Simulation summary

| formula | symmetry | method | volume, as a learned potential alone relaxes it [Å³ per atom] | formation energy, as a learned potential alone relaxes it [eV per atom] | energy above rivals, as a learned potential alone relaxes it [meV per atom] |
|---|---|---|---|---|---|
| SnCl₂ | Cm, No. 8 | a learned potential, which relaxed it where DFT didn't | 25.77 | -1.150 | 16 |
| La2Cu5O8 | P4/mmm | a learned potential, which relaxed it where DFT didn't | 13.84 | -1.556 | 217 |
| K3LaSb2 | I-42d | a learned potential, which relaxed it where DFT didn't | 38.50 | -0.518 | 286 |
| K₂V₂O₅ | Fdd2, No. 43 | the learned potential PET-OMATPES, at its own relaxed structure and not DFT's | 16.31 | -2.387 | 108 |